Simulation summary

Rb3Cu2Br3Cl6 (space group R-3c) was studied in r2SCAN meta-GGA, where its largest atomic moment equals 0.75 μB, its magnetisation equals 0.00 T and its lead of parallel spins over the best other order equals -34 meV per magnetic atom.
ordered InTe0.5S2.5 (space group I-4) was studied in r²SCAN+rVV10, where its magnetic moment equals 0.00 μB/atom.
Within r2SCAN meta-GGA, Sc4ZrN2 (space group R3m) is found to have a volume of 16.8 Å³/atom.
Within r2SCAN meta-GGA, Sc3Ti5N8 (space group R-3m) is found to have a bulk modulus of 264 GPa.